SnSb2Te4 in R-3m, gallium-on-antimony substitution, on 1 of 8 sublattice sites by DFT (LDA) → calculated highest occupied to lowest unoccupied eigenvalue gap 0.049 eV